Computed values

LDA on r2SCAN+rVV10 geometries gives an isolated slab of 4 cation layers cleaved from bulk rutile TiO₂ (P42/mnm) along the (110) plane (double-sided adsorption, 2 HCl per side per (2×1) cell of 38 Å²) (remark: not checked against measurements; these methods wrongly put other TiO2 phases below rutile) a formation energy from bulk rutile (P42/mnm) and free HCl molecules at 0 K of -92.0 meV per cation.